First-principles data

compound; space group; functional; result
AlIrTe4; P2/m; r2SCAN+D4; "modulus of rigidity 26 GPa; Young's modulus (Y) 68 GPa"
ordered Mg0.7Zn0.3O; #47; r²SCAN; calculated band-gap energy 3.19 eV